With DFT (LDA), we obtain for Mn2PdNiSb2 (R3m) (+2% biaxial strain in the (0001) plane) a density of electronic states g(E) within roughly 0.2 eV on either side of the Fermi level of 0.269 states/eV per atom, an electron spin polarization in an energy window around E_F of 85.76 % and a maximum site-projected spin moment of 3.612 μB.